Calculated properties

ordered LaAlSe1.5S0.5 (Pm)
functional: DFT (PBEsol)
remark: doubtful: the cell and its end members may not have kept one structure
mixing energy relative to LaAlSe2 and LaAlS2 in the Pmn21 structure: 7.890 meV/atom